Simulation summary

## H-covered Al(100) at a coverage of 25.1 H atoms/nm², starting from the clean surface, 1.27 nm² cell
rev-vdW-DF2//r²SCAN+rVV10 results
remark: a rebuilt layer, which a real surface needn't reach; r2SCAN+rVV10 missed its lab check on level shifts
vacuum level relative to the Fermi level: 4.49 eV
work function change upon surface modification: 0.05 eV